PBEsol run on zinc-blende GaP (F-43m), Zr on Ga's site, charge +1 (remark: from a small supercell, whose images affect the defect strongly) finished: on-site force constant of Zr (in any direction) = 13.7 eV/Å²